Within r²SCAN, RbKCu4Si2 in P3m1 is found to have a computed band gap of 0.00 eV.

Ni3GaSnS2 in R-3m was studied in r²SCAN, where its ρ equals 6.64 g/cm3, its decomposition energy ΔE_d (compound minus competing phases) equals 70 meV atom⁻¹, its cohesion energy equals 4.11 eV per atom and its D(E_F) equals 0.59 per eV per atom.

Within r²SCAN, LiCuSe in P4/nmm is found to have a ρ of 4.99 g/cm3 and a cohesion energy of 3.38 eV per atom.

Within r2SCAN+rVV10, Sn3Mo4Te8Cl6 in P312 is found to have a computed Kane energy at the minimum direct band gap of 1.41 eV.

Cs2CdTe2 in Pbam was studied in r2SCAN+rVV10, where its ρ equals 4.41 g/cm3 and its cohesion energy equals 2.52 eV per atom.

lanthanum orthoantimonate in C2/c was studied in HSE, where its computed minimum direct band gap equals 4.44 eV.

Within r2SCAN, of the electrons alone, at long wavelengths, MgCdSi2As4 in P2221 is found to have a birefringence magnitude of 0.014 and a refractive index of 3.150.

Within r2SCAN, of the electrons alone, at long wavelengths, K3Sc2V3O12 in Ia-3d is found to have a refractive index of 1.942 and a birefringence magnitude of 0.000.